DFT results

Formula; Space group; Case; Functional; Remark; Result
BeMg; P-6m2, hexagonal; at 8 GPa; r2SCAN+D3(BJ); -; D(E) averaged from about 0.2 eV below to about 0.2 eV above EF 0.203 states/eV per atom
TiPt4Al; F-43m, cubic; -; PBEsol; -; D(E) averaged from about 0.2 eV below to about 0.2 eV above EF 0.729 states/eV per atom
VWN2; R-3m; at 10 GPa; LDA; doubtful; "D(E) averaged from about 0.2 eV below to about 0.2 eV above EF 0.753 states/eV per atom; mean Fermi speed 3.732 10⁵ m/s"
Mn2PdZn; P4/mmm, tetragonal; -; PBEsol; not the ground state; "D(E) averaged from about 0.2 eV below to about 0.2 eV above EF 0.626 states/eV per atom; mean Fermi speed 4.320 10⁵ m/s; spin polarization near the Fermi level -40.33 %; highest spin magnetic moment among all atomic sites 3.658 μ_B"
rocksalt ZrN; Fm-3m, cubic; -; LDA; -; "D(E) averaged from about 0.2 eV below to about 0.2 eV above EF 0.317 states/eV per atom; mean Fermi speed 10.64 10⁵ m/s"
CsCl-type CoSi; -; -; r2SCAN; -; "D(E) averaged from about 0.2 eV below to about 0.2 eV above EF 0.317 states/eV per atom; mean Fermi speed 4.014 10⁵ m/s; spin polarization near the Fermi level -40.86 %; highest spin magnetic moment among all atomic sites 0.982 μ_B"
V3Sb2; R-3m, rhombohedral; -1% biaxial strain in the (0001) plane; PBEsol; -; D(E) averaged from about 0.2 eV below to about 0.2 eV above EF 0.822 states/eV per atom
Mo3Sn; P63/mmc, hexagonal; -; LAK; -; D(E) averaged from about 0.2 eV below to about 0.2 eV above EF 0.474 states/eV per atom